Simulation summary

Formula & Case & Theory & Remark & Result \\
\hline
SiMe3Cl adsorbed on α-cristobalite SiO2(101) with 4.9 Si-CH3 per nm² & coverage 0.61 per nm², intact & HSE06-D3//r2SCAN+rVV10 & not checked against measurements & adsorption energy (negative if bound) -0.40 eV \\
InMe3 adsorbed on bare α-Al2O3(0001) & 0.73 intact molecules per nm² & rev-vdW-DF2//r2SCAN+rVV10 & not checked against measurements; at best metastable, as a reacted form is lower in r2SCAN+rVV10 & adsorption energy (negative if bound) -0.90 eV \\
HfCl$_4$ on the Si$_{0.5}$Ge$_{0.5}$(100) surface bearing OH on Si and H on Ge of every dimer in the alternate-side configuration & 0.82 intact molecules per nm² & RPA@PBEsol//r2SCAN+rVV10 & not checked against measurements; one random arrangement of the alloy & adsorption energy (negative if bound) -1.12 eV \\
SiMe3Cl adsorbed on hydroxylated monoclinic ZrO2(-111), with 4.5 bridging OH per nm² & coverage 0.75 per nm², intact & ωB97M-V//r2SCAN+rVV10 & not checked against measurements; at best metastable, as a reacted form is lower in r2SCAN+rVV10 & adsorption energy (negative if bound) -0.74 eV \\
SiI$_3$N(C(CH$_3$)(NCH$_3$))(CH$_3$) on NiSi$_2$(111) with Si termination & - & r2SCAN+rVV10//rev-vdW-DF2 & the same calculation in rev-vdW-DF2 missed its lab check; a lower, chelated state may have been missed & adsorption energy (negative if bound) -0.74 eV; formation energy (against CH4(g), NH3(g), SiH4(g), HI(g) and H2(g)) 1.60 eV \\
NHNH on O-precovered Ru(0001) (11.8 O/nm²) & slab cell with a surface area of 1.02 nm² & RPBE//rev-vdW-DF2 & the same calculation in rev-vdW-DF2 missed its lab check on clean surfaces & adsorption energy (negative if bound) -0.41 eV; change in adsorption energy from the clean surface (positive if weaker) 1.24 eV \\
Ti(CH$_3$)Cl$_3$ adsorbed on an aluminum-terminated γ-TiAl(110) slab & - & optB88-vdW//rev-vdW-DF2 & the same calculation in rev-vdW-DF2 missed its lab check & adsorption energy (negative if bound) -2.39 eV; formation energy (against Ti(s), CH4(g), HCl(g) and H2(g)) -5.56 eV \\
CF$_2$/TiN(111) (Ti-terminated, clean) & 1.08 intact molecules per nm² & r2SCAN+rVV10 & this method missed its lab check; the slab's magnetism is unchecked; the slab's magnetism is probably much exaggerated; at best metastable, as a reacted form is lower in r2SCAN+rVV10 & adsorption energy (negative if bound) -3.45 eV \\
N(CH3)3 adsorbed on Rh(111) precovered with 11.9 AlF per nm² & 1.01 nm² cell & r2SCAN+rVV10//rev-vdW-DF2 & the same calculation in rev-vdW-DF2 missed its lab check on clean surfaces; the search may have missed a lower arrangement of the layer; the slab's lower magnetic state isn't used & adsorption energy (negative if bound) -0.40 eV \\
Ta(NMe2)5 adsorbed on Si(100)-(2×1), with one OH and one H on each dimer, and every OH on the same side of the row & 0.85 intact molecules per nm² & r2SCAN+rVV10 & not checked against measurements & adsorption energy (negative if bound) -0.94 eV \\
MgCp2 adsorbed on chlorinated monoclinic HfO2(-111), with 2.3 terminal Cl and 6.9 bridging Cl per nm² & 0.76 intact molecules per nm² & ωB97M-V//r2SCAN+rVV10 & not checked against measurements & adsorption energy (negative if bound) -0.60 eV \\
HBr(ads) on Mo(110) & - & r2SCAN+rVV10//rev-vdW-DF2 & the same calculation in rev-vdW-DF2 missed its lab check & adsorption energy (negative if bound) -0.58 eV \\